Relaxed structures from a DFT study of interstitial C near the interface of SiO2 on Si3N4

They can include metastable forms and reference structures, such as a clean host or a free molecule. Learned potentials proposed many of the starting structures, and made any amorphous part.

A periodic cell (CH11N81O75Si97, charge +1, net moment 1 μB), relaxed in r2SCAN:
265
Lattice="11.3 0 0 0 11.3 0 0.0291 0.0511 25.4063" pbc="T T T"
O 6.292 10.145 0.132
Si 6.867 8.628 0.23
O 8.989 5.923 0.338
N 1.717 6.386 0.307
Si 3.223 9.696 0.287
O 10.412 10.663 0.292
N 10.716 7.887 0.441
O 0.87 3.601 0.819
O 5.044 5.893 0.795
N 4.176 8.322 0.815
N 1.667 9.24 0.833
Si 1.498 2.033 0.986
Si 9.696 2.653 0.966
Si 6.228 4.795 1.083
N 3.77 11.114 1.084
C 10.977 4.015 1.221
Si 3.614 3.844 1.317
Si 5.509 10.909 1.286
N 8.154 3.212 1.351
Si 9.931 6.682 1.387
N 6.276 1.032 1.642
O 2.899 2.415 1.662
N 5.197 3.538 1.756
N 6.631 7.982 1.824
Si 10.625 11.272 1.802
N 9.325 1.095 1.879
Si 1.574 6.09 1.938
N 11.097 5.305 1.954
N 0.651 1.099 2.103
Si 7.759 1.654 2.078
N 2.757 4.931 2.329
Si 5.022 8.403 2.367
N 7.116 5.344 2.485
Si 1.266 9.196 2.519
Si 5.52 2.145 2.764
N 10.992 9.898 2.779
N 5.202 10.038 2.8
Si 7.96 3.936 2.935
N 9.165 7.152 2.898
H 10.232 9.242 2.933
Si 3.757 10.995 2.889
Si 7.386 6.979 2.976
N 1.372 7.496 3.012
N 7.057 2.533 3.485
H 3.708 6.781 3.454
N 2.351 10.168 3.474
Si 10.954 4.576 3.61
N 4.326 1.229 3.662
N 4.394 7.482 3.69
Si 0.715 1.719 3.817
N 0.901 3.443 3.773
N 9.464 3.821 3.812
Si 2.418 4.239 3.854
H 9.729 1.834 4.076
N 10.487 1.274 4.433
Si 9.644 6.742 4.539
N 11.15 6.002 4.618
N 6.831 7.43 4.6
N 2.426 5.671 4.718
Si 1.35 6.915 4.715
N 1.96 1.13 4.864
N 3.452 3.518 4.995
Si 3.53 1.848 5.114
N 8.42 5.572 5.102
Si 1.879 10.701 5.079
H 7.446 2.426 5.24
Si 5.243 7.225 5.17
Si 8.998 4.042 5.534
N 0.32 10.393 5.662
Si 10.286 0.303 5.775
Si 7.783 6.867 5.94
N 9.282 7.777 5.86
N 8.074 2.704 6.007
Si 3.314 4.99 5.969
N 4.874 5.669 6.015
N 1.838 7.697 6.196
N 3.07 10.138 6.21
N 8.917 10.681 6.27
H 5.55 10.679 6.398
H 10.704 5.181 6.523
N 5.056 8.281 6.562
N 4.163 1.527 6.69
N 10.1 4.402 6.744
Si 3.344 8.523 6.797
Si 9.299 9.091 6.908
Si 4.28 11.122 6.963
N 10.744 0.853 7.298
N 2.269 5.164 7.362
Si 5.789 5.268 7.442
N 7.001 6.555 7.406
Si 0.362 10.637 7.375
Si 7.46 2.481 7.591
N 6.055 3.54 7.66
Si 1.811 6.787 7.742
N 7.694 9.158 7.743
Si 7.98 10.898 7.756
N 6.79 0.862 7.924
Si 6.323 8.139 7.871
N 10.763 9.286 7.952
N 1.634 0.205 8.144
Si 4.663 2.544 8.098
N 0.569 3.161 8.268
Si 10.235 3.799 8.306
N 3.15 7.686 8.316
Si 0.528 1.493 8.414
N 8.925 2.703 8.536
Si 1.947 4.061 8.636
N 4.214 10.827 8.687
N 4.886 5.545 8.846
N 3.253 3.082 8.885
N 0.562 6.939 8.937
Si 5.656 0.358 9.243
N 8.878 11.16 9.195
Si 0.233 8.601 9.311
Si 4.283 7.018 9.449
Si 2.593 10.958 9.44
N 5.604 8.147 9.47
Si 9.405 1.453 9.617
H 5.247 4.981 9.609
N 5.088 1.848 9.709
N 10.211 4.848 9.651
N 1.691 9.537 9.871
N 11.091 1.262 9.976
N 1.708 4.833 10.167
H 9.39 4.788 10.235
Si 0.244 5.738 10.231
N 6.466 10.638 10.299
Si 3.562 2.292 10.428
N 2.413 0.984 10.672
Si 8.05 11.166 10.69
N 10.898 8.681 10.897
Si 5.858 9.136 10.859
N 8.432 1.568 11.003
N 3.855 6.498 11.039
H 8.792 7.043 11.06
Si 0.649 0.854 11.387
Si 2.926 5.019 11.362
Si 1.172 9.206 11.476
N 3.676 3.476 11.713
Si 9.969 7.54 11.785
N 11.166 6.253 11.858
O 7.036 8.734 11.936
N 4.456 9.184 11.917
N 8.707 10.739 12.24
Si 3.761 7.643 12.328
N 0.95 10.671 12.286
N 2.032 8.008 12.409
Si 9.084 1.154 12.512
N 10.784 1.59 12.604
O 2.23 5.408 12.79
O 5.617 4.75 12.923
Si 1.152 6.609 12.955
Si 7.434 9.931 13.013
N 6.09 11.065 13.039
Si 4.546 3.542 13.256
N 9.623 8.167 13.337
Si 4.606 10.256 13.327
H 10.194 8.984 13.537
O 3.26 11.143 13.534
O 5.43 2.249 13.59
O 8.057 1.618 13.704
N 4.659 7.058 13.756
Si 1.701 10.745 13.816
Si 6.018 5.968 13.915
O 7.468 6.756 13.902
Si 6.514 1.143 13.973
Si 0.124 1.889 14.14
O 1.233 3.055 14.16
O 0.84 6.872 14.533
Si 8.423 7.945 14.537
O 0.895 0.55 14.641
O 3.623 3.749 14.617
O 1.535 9.416 14.688
N 7.572 9.442 14.659
N 4.845 9.553 14.907
O 10.284 2.225 15.213
O 6.197 5.161 15.322
Si 4.522 7.922 15.252
Si 2.267 3.277 15.406
O 6.386 0.53 15.486
Si 1.538 8.012 15.474
Si 6.29 10.188 15.641
O 3.058 7.618 15.849
O 9.134 7.776 15.975
O 2.449 1.856 16.226
O 5.652 7.409 16.326
O 1.528 4.34 16.439
Si 6.345 5.976 16.71
Si 10.259 2 16.808
O 10.515 5.783 16.821
O 0.815 8.232 16.893
O 8.769 1.536 17.155
Si 9.319 6.784 17.236
O 0.102 0.964 17.264
O 7.841 6.095 17.327
O 6.186 9.947 17.25
Si 1.708 0.891 17.36
Si 0.224 4.657 17.397
O 1.98 10.567 17.479
O 10.589 3.362 17.581
O 5.484 5.151 17.759
Si 1.225 9.252 18.1
O 4.708 2.795 18.326
Si 7.992 1.787 18.539
O 7.3 3.253 18.573
Si 5.851 10.769 18.611
O 4.394 0.16 18.719
O 6.855 0.7 18.719
O 2.283 1.578 18.717
Si 5.822 3.909 18.718
O 9.683 7.497 18.662
O 11.104 9.706 18.744
O 0.63 5.112 18.883
Si 3.856 1.646 19.088
O 2.103 8.393 19.193
Si 9.988 8.838 19.539
O 9.072 1.505 19.706
O 8.57 9.573 19.773
O 6.035 9.844 19.937
O 5.755 4.595 20.178
O 3.852 6.54 20.191
Si 0.773 4.958 20.48
Si 2.524 7.452 20.461
O 3.984 2.113 20.631
O 1.873 3.79 20.697
Si 7.376 9.851 20.848
O 1.339 6.423 20.936
Si 4.851 5.593 21.07
O 10.612 8.729 21.052
Si 8.983 0.988 21.234
O 10.693 4.516 21.276
Si 3.173 3.222 21.473
O 7.679 11.329 21.495
O 10.255 0.058 21.609
O 2.91 8.431 21.71
O 8.975 2.398 22.045
O 4.008 4.527 21.969
O 5.793 6.525 21.978
O 7.265 8.728 22.015
Si 10.851 9.948 22.12
Si 10.069 3.534 22.441
O 1.131 10.241 22.366
O 2.695 2.39 22.755
Si 6.809 7.411 22.853
Si 2.202 9.176 22.941
O 11.292 2.642 23.006
O 8.114 6.513 23.239
O 10.15 9.447 23.495
Si 1.447 2.865 23.624
O 9.368 4.347 23.672
O 1.523 4.551 23.668
O 1.285 8.102 23.764
O 3.675 6.527 24.026
O 3.235 9.789 24.049
Si 8.345 5.381 24.375
N 6.121 7.774 24.39
Si 2.559 5.441 24.545
O 1.555 1.754 24.837
O 6.945 4.791 24.979
H 10.142 2.213 25.06
Si 4.727 7.131 25.135
Si 9.951 9.3 25.077
O 3.412 4.211 25.176
Si 1.066 7.954 25.346
O 8.446 8.88 25.365

A periodic cell (CH11N81O75Si97), relaxed in r2SCAN:
265
Lattice="11.3 0 0 0 11.3 0 0.0291 0.0511 25.4063" pbc="T T T"
O 6.286 10.187 0.156
N 1.693 6.447 0.346
Si 6.787 8.653 0.284
Si 3.146 9.776 0.308
Si 9.599 3.655 0.389
N 10.617 7.847 0.426
O 10.229 10.651 0.36
O 9.163 5.515 0.485
O 11.139 3.343 0.675
N 1.581 9.288 0.826
N 4.113 8.439 0.86
Si 0.93 2.11 0.961
O 4.793 6.042 0.977
N 3.723 11.198 1.058
Si 5.881 4.91 1.325
Si 5.479 11.011 1.264
N 8.444 3.043 1.415
Si 3.33 3.789 1.362
N 6.201 1.178 1.521
Si 9.991 6.653 1.517
O 2.372 2.51 1.605
N 4.93 3.574 1.859
N 6.567 7.993 1.871
Si 1.49 6.163 1.995
Si 10.322 11.154 1.952
Si 7.793 1.521 2.095
N 11.167 5.572 2.108
N 0.295 1.094 2.151
N 8.815 0.318 2.418
N 2.616 4.951 2.361
Si 4.979 8.503 2.412
N 7.038 5.304 2.53
Si 1.242 9.235 2.544
Si 5.483 2.189 2.731
N 10.958 9.808 2.827
N 5.171 10.149 2.786
Si 7.978 3.882 2.883
N 9.079 7.125 2.944
Si 3.704 11.088 2.856
Si 7.327 6.967 3.02
N 1.456 7.588 3.083
H 10.248 9.173 3.165
N 7.021 2.559 3.412
H 3.526 7.051 3.528
N 2.317 10.259 3.453
N 4.238 1.314 3.622
Si 10.929 4.678 3.558
N 4.359 7.578 3.736
H 9.602 1.23 3.826
Si 0.553 1.767 3.821
N 0.811 3.485 3.799
N 9.439 3.928 3.791
Si 2.317 4.284 3.897
N 10.354 1.366 4.522
Si 9.597 6.743 4.604
N 6.777 7.418 4.636
N 11.119 6.065 4.711
N 2.381 5.724 4.755
Si 1.305 6.977 4.751
N 1.861 1.185 4.858
N 3.369 3.558 5.026
Si 3.441 1.891 5.095
Si 1.828 10.756 5.063
H 7.389 2.448 5.23
N 8.393 5.579 5.197
Si 5.19 7.258 5.203
Si 8.989 4.026 5.502
N 0.286 10.399 5.681
Si 10.242 0.325 5.803
N 9.21 7.812 5.893
N 8.014 2.726 5.997
Si 3.265 5.023 5.985
N 4.824 5.701 6.047
Si 7.733 6.874 5.983
N 1.809 7.737 6.246
N 3.034 10.172 6.194
N 8.885 10.695 6.308
H 10.798 5.033 6.43
H 5.527 10.714 6.368
N 5.018 8.318 6.598
N 4.117 1.55 6.668
N 10.139 4.309 6.695
Si 3.303 8.565 6.821
Si 9.255 9.107 6.943
Si 4.254 11.147 6.931
N 10.72 0.858 7.327
N 2.231 5.187 7.393
Si 0.336 10.639 7.382
Si 5.747 5.287 7.46
N 6.949 6.58 7.452
Si 7.428 2.501 7.58
N 6.019 3.558 7.671
Si 1.786 6.811 7.766
N 7.652 9.184 7.789
Si 7.945 10.918 7.768
N 6.757 0.878 7.927
Si 6.28 8.165 7.895
N 10.73 9.301 7.986
Si 4.631 2.551 8.078
N 1.61 0.203 8.158
N 0.554 3.156 8.306
Si 10.22 3.793 8.281
N 3.125 7.708 8.347
Si 0.509 1.49 8.432
N 8.891 2.717 8.546
Si 1.924 4.07 8.648
N 4.196 10.834 8.666
N 3.229 3.089 8.883
N 4.846 5.55 8.871
N 0.548 6.957 8.974
Si 5.629 0.365 9.234
N 8.837 11.188 9.214
Si 0.216 8.616 9.33
Si 2.584 10.96 9.435
Si 4.252 7.027 9.465
N 5.569 8.16 9.5
Si 9.38 1.473 9.634
N 10.198 4.849 9.633
H 5.209 4.984 9.629
N 5.063 1.854 9.699
N 1.684 9.547 9.89
N 11.07 1.255 9.998
N 1.687 4.828 10.191
H 9.335 4.862 10.157
Si 0.224 5.737 10.236
N 6.425 10.66 10.327
Si 3.548 2.296 10.414
N 2.406 0.984 10.678
Si 8.015 11.185 10.702
N 10.899 8.694 10.927
Si 5.833 9.147 10.874
N 8.42 1.579 11.041
N 3.838 6.494 11.058
H 8.789 7.065 11.073
Si 0.653 0.839 11.389
Si 2.912 5.016 11.372
Si 1.181 9.202 11.493
N 3.697 3.483 11.697
Si 9.972 7.548 11.798
N 11.151 6.248 11.873
O 7.014 8.724 11.945
N 4.44 9.181 11.95
N 8.693 10.723 12.237
Si 3.758 7.63 12.344
N 0.978 10.664 12.312
N 2.028 7.994 12.429
Si 9.09 1.126 12.529
N 10.783 1.55 12.62
O 2.216 5.39 12.809
O 5.684 4.746 12.87
Si 1.142 6.598 12.964
Si 7.433 9.908 13.02
N 6.091 11.038 13.077
Si 4.619 3.531 13.198
N 9.64 8.177 13.354
Si 4.6 10.239 13.357
O 5.51 2.245 13.546
H 10.193 9.01 13.532
O 3.269 11.148 13.593
O 8.101 1.556 13.77
N 4.684 7.024 13.756
Si 1.709 10.724 13.848
Si 6.058 5.951 13.887
O 7.501 6.752 13.907
Si 6.54 1.113 13.998
O 1.415 2.872 13.998
Si 0.179 1.846 14.121
O 0.841 6.863 14.549
O 3.72 3.721 14.576
Si 8.449 7.941 14.552
O 0.844 0.476 14.693
O 1.592 9.386 14.715
N 7.584 9.426 14.673
N 4.849 9.506 14.925
O 10.448 2.376 15.226
Si 2.355 3.197 15.291
O 6.25 5.114 15.279
Si 4.547 7.866 15.26
O 6.372 0.502 15.514
Si 1.57 7.981 15.49
Si 6.289 10.151 15.646
O 3.084 7.552 15.857
O 9.164 7.76 15.992
O 2.504 1.826 16.208
O 1.542 4.296 16.2
O 5.68 7.335 16.327
Si 6.4 5.905 16.677
Si 10.356 2.064 16.806
O 10.59 5.764 16.79
O 0.868 8.212 16.92
O 8.832 1.623 17.034
Si 9.373 6.734 17.221
O 6.18 9.86 17.248
O 0.155 0.986 17.28
Si 0.362 4.654 17.273
O 7.903 6.023 17.29
Si 1.765 0.887 17.368
O 2.004 10.56 17.5
O 10.723 3.391 17.633
O 5.567 5.042 17.718
Si 1.286 9.228 18.128
Si 8.057 1.703 18.44
O 4.791 2.746 18.421
O 6.91 0.623 18.583
O 7.389 3.17 18.622
O 1.076 5.12 18.634
Si 5.893 10.7 18.606
O 2.366 1.562 18.723
Si 5.924 3.86 18.742
O 9.747 7.405 18.665
O 4.447 0.103 18.763
O 11.164 9.618 18.816
Si 3.927 1.59 19.153
O 2.235 8.408 19.192
O 9.18 1.258 19.511
Si 10.047 8.72 19.584
O 8.612 9.429 19.815
O 6.097 9.788 19.94
O 5.902 4.627 20.162
Si 1.069 4.905 20.231
O 3.981 6.543 20.202
Si 2.639 7.445 20.451
O 2.169 3.789 20.62
O 4.084 1.992 20.716
O 10.926 4.338 20.742
O 1.457 6.375 20.816
Si 7.424 9.777 20.873
Si 9.093 0.847 21.068
Si 4.979 5.59 21.075
O 10.643 8.577 21.103
O 7.742 11.292 21.424
Si 3.362 3.186 21.537
O 10.312 11.203 21.501
O 9.193 2.319 21.739
O 2.955 8.38 21.747
Si 10.401 3.389 21.95
O 4.211 4.492 21.991
O 5.889 6.525 22.003
O 7.294 8.723 22.106
Si 10.877 9.833 22.14
O 1.15 10.173 22.333
O 0.314 2.51 22.533
O 2.887 2.47 22.89
Si 6.783 7.435 22.972
Si 2.209 9.129 22.962
O 9.859 4.391 23.09
O 8.042 6.497 23.486
O 10.143 9.454 23.528
Si 1.491 2.871 23.566
H 8.383 2.991 23.728
O 1.465 4.556 23.678
O 1.25 8.086 23.772
C 8.973 3.84 24.07
O 3.622 6.533 24.051
O 3.205 9.795 24.06
N 6.002 7.798 24.451
Si 8.039 5.324 24.581
Si 2.473 5.477 24.587
O 1.304 1.852 24.816
Si 9.851 9.286 25.112
O 3.306 4.24 25.224
Si 4.587 7.206 25.209
O 6.659 4.886 25.262
O 8.35 8.761 25.279
Si 0.991 7.978 25.365

A periodic cell (CH11N81O75Si97), relaxed in r2SCAN:
265
Lattice="11.3 0 0 0 11.3 0 0.0291 0.0511 25.4063" pbc="T T T"
O 6.218 10.16 0.111
N 1.592 6.376 0.263
Si 6.856 8.674 0.259
Si 3.213 9.758 0.289
O 10.407 10.73 0.299
N 10.656 7.954 0.429
O 8.561 6.473 0.65
O 0.259 3.238 0.709
Si 10.154 3.98 0.801
N 1.651 9.27 0.808
O 4.91 5.995 0.929
N 4.144 8.397 0.854
Si 1.216 1.951 0.988
N 3.765 11.185 1.062
Si 5.536 11.038 1.248
Si 6.032 4.897 1.289
Si 3.43 3.782 1.362
N 6.311 1.198 1.464
N 8.782 3.198 1.469
Si 9.84 6.906 1.54
O 2.613 2.421 1.676
N 5.025 3.603 1.869
N 10.862 5.419 1.932
Si 1.387 6.078 1.891
N 6.62 8.03 1.866
Si 10.435 11.177 1.903
Si 7.94 1.617 1.997
N 0.46 1.028 2.175
N 8.929 0.382 2.314
N 2.547 4.913 2.287
Si 5.03 8.513 2.389
Si 1.27 9.208 2.505
N 7.093 5.328 2.59
Si 5.579 2.184 2.696
N 11 9.81 2.795
N 5.229 10.156 2.775
Si 8.072 3.932 2.901
Si 3.756 11.067 2.856
Si 7.363 7.014 3.04
N 1.35 7.498 2.979
N 9.116 7.285 3.069
H 10.276 9.202 3.153
N 7.132 2.575 3.324
H 3.612 6.978 3.457
N 2.369 10.19 3.454
N 4.335 1.298 3.62
Si 10.896 4.653 3.602
N 4.381 7.582 3.708
H 9.652 1.212 3.772
Si 0.602 1.746 3.813
N 0.812 3.483 3.774
N 9.449 3.919 3.913
Si 2.324 4.271 3.855
N 10.389 1.349 4.488
N 11.137 6.055 4.648
N 2.42 5.72 4.697
Si 9.62 6.781 4.659
Si 1.331 6.955 4.691
N 6.793 7.463 4.658
N 1.92 1.17 4.825
N 3.382 3.554 4.983
Si 1.85 10.741 5.044
Si 3.498 1.886 5.066
H 7.42 2.461 5.239
N 8.404 5.625 5.225
Si 5.2 7.271 5.191
Si 8.973 4.073 5.572
N 0.304 10.413 5.673
Si 10.254 0.335 5.789
N 8.009 2.754 6.024
Si 3.278 5.019 5.951
N 4.831 5.707 6.032
Si 7.74 6.916 6.011
N 9.25 7.811 5.971
N 1.815 7.728 6.189
N 3.033 10.179 6.204
N 8.892 10.712 6.311
H 5.523 10.72 6.385
H 10.786 5.087 6.501
N 5.012 8.325 6.589
N 4.129 1.566 6.666
N 10.117 4.375 6.762
Si 3.301 8.567 6.8
Si 4.249 11.161 6.942
Si 9.268 9.136 6.975
N 10.734 0.882 7.308
N 2.224 5.186 7.352
Si 0.355 10.666 7.373
Si 5.738 5.307 7.461
N 6.938 6.6 7.466
Si 7.416 2.52 7.603
N 6.011 3.579 7.687
Si 1.774 6.812 7.728
N 7.643 9.207 7.791
Si 7.939 10.94 7.766
N 6.751 0.898 7.936
Si 6.269 8.186 7.896
N 10.747 9.336 7.992
Si 4.627 2.566 8.084
N 1.615 0.229 8.164
N 0.545 3.177 8.319
Si 10.211 3.814 8.327
N 3.103 7.715 8.32
Si 0.505 1.51 8.432
N 8.886 2.731 8.561
Si 1.923 4.088 8.636
N 4.191 10.854 8.675
N 3.222 3.101 8.884
N 4.82 5.571 8.861
N 0.536 6.964 8.945
Si 5.623 0.383 9.244
N 8.833 11.199 9.213
Si 0.228 8.628 9.324
Si 2.581 10.977 9.443
Si 4.23 7.049 9.455
N 5.545 8.184 9.493
Si 9.374 1.481 9.639
H 5.186 5.008 9.621
N 5.056 1.872 9.708
N 10.192 4.862 9.675
N 1.692 9.555 9.892
N 11.063 1.267 9.996
H 9.359 4.838 10.245
N 1.695 4.86 10.174
Si 0.227 5.759 10.233
N 6.421 10.674 10.328
Si 3.536 2.312 10.422
N 2.397 0.999 10.686
Si 8.011 11.195 10.705
N 10.899 8.702 10.915
Si 5.823 9.163 10.873
N 8.412 1.59 11.04
N 3.829 6.516 11.052
H 8.787 7.074 11.065
Si 0.641 0.856 11.393
Si 2.909 5.034 11.369
Si 1.174 9.217 11.492
N 3.669 3.491 11.712
Si 9.967 7.561 11.79
N 11.154 6.268 11.868
O 7.008 8.74 11.939
N 4.432 9.198 11.947
N 8.686 10.74 12.243
Si 3.75 7.648 12.343
N 0.957 10.677 12.309
N 2.022 8.014 12.434
Si 9.077 1.147 12.533
N 10.774 1.579 12.619
O 2.214 5.41 12.803
O 5.637 4.749 12.887
Si 1.138 6.614 12.964
Si 7.424 9.922 13.021
N 6.08 11.054 13.074
Si 4.569 3.54 13.233
N 9.625 8.185 13.344
Si 4.59 10.254 13.356
H 10.18 9.013 13.534
O 5.462 2.251 13.575
O 3.252 11.151 13.587
O 8.071 1.587 13.756
N 4.668 7.042 13.753
Si 1.69 10.737 13.845
Si 6.034 5.96 13.888
O 7.481 6.755 13.888
Si 6.517 1.13 14
Si 0.149 1.877 14.134
O 1.336 2.962 14.086
O 0.829 6.867 14.547
Si 8.432 7.938 14.542
O 3.669 3.733 14.615
O 0.845 0.512 14.676
O 1.548 9.405 14.719
N 7.573 9.428 14.671
N 4.839 9.524 14.922
O 10.37 2.334 15.223
O 6.229 5.129 15.28
Si 4.531 7.887 15.257
Si 2.314 3.217 15.37
O 6.365 0.51 15.512
Si 1.547 7.992 15.488
Si 6.282 10.162 15.646
O 3.066 7.579 15.849
O 9.152 7.731 15.973
O 2.48 1.806 16.217
O 5.663 7.354 16.321
O 1.532 4.271 16.372
Si 6.37 5.92 16.68
Si 10.289 2.017 16.802
O 10.561 5.73 16.808
O 0.84 8.198 16.916
O 8.77 1.558 17.028
Si 9.35 6.716 17.217
O 6.176 9.874 17.245
O 0.117 0.963 17.262
O 7.87 6.027 17.295
Si 1.725 0.869 17.37
Si 0.279 4.611 17.381
O 1.972 10.543 17.508
O 10.617 3.343 17.641
O 5.518 5.068 17.711
Si 1.24 9.214 18.129
Si 8.007 1.71 18.436
O 4.743 2.751 18.352
O 6.852 0.645 18.62
O 7.341 3.183 18.567
Si 5.855 10.707 18.602
O 4.402 0.102 18.725
O 2.319 1.556 18.721
Si 5.872 3.862 18.711
O 9.728 7.389 18.654
O 0.814 5.055 18.828
O 11.11 9.624 18.779
Si 3.891 1.597 19.108
O 2.146 8.372 19.212
O 9.134 1.296 19.508
Si 10.016 8.711 19.562
O 8.575 9.4 19.784
O 6.057 9.791 19.928
O 5.845 4.606 20.143
O 3.91 6.502 20.141
Si 0.939 4.874 20.429
Si 2.591 7.411 20.461
O 4.074 2.024 20.656
O 2.056 3.733 20.691
Si 7.396 9.763 20.846
O 1.428 6.354 20.919
Si 4.92 5.583 21.04
Si 9.087 0.825 21.05
O 10.646 8.564 21.067
O 10.861 4.381 21.169
O 10.339 11.179 21.394
O 7.748 11.258 21.408
Si 3.33 3.17 21.519
O 2.983 8.353 21.734
O 9.191 2.238 21.796
O 4.141 4.502 21.965
O 5.784 6.564 21.961
O 7.261 8.708 22.068
Si 10.918 9.84 22.071
Si 10.356 3.253 22.252
O 1.197 10.167 22.264
O 0.335 2.362 22.674
O 2.955 2.392 22.867
Si 6.76 7.408 22.913
Si 2.247 9.136 22.933
O 8.002 6.442 23.341
O 10.209 9.495 23.477
Si 1.583 2.731 23.613
O 9.634 3.789 23.575
O 1.515 4.438 23.683
O 1.276 8.109 23.751
O 3.247 9.789 24.039
O 3.635 6.515 24.083
H 10.521 5.548 24.28
N 6.075 7.766 24.449
C 9.783 4.785 24.557
Si 2.499 5.418 24.564
Si 8.184 5.636 24.741
O 1.571 1.666 24.849
Si 9.921 9.398 25.061
O 3.359 4.21 25.223
Si 4.652 7.181 25.202
O 8.383 9.035 25.226
O 6.88 4.798 25.261
Si 1.016 7.993 25.337
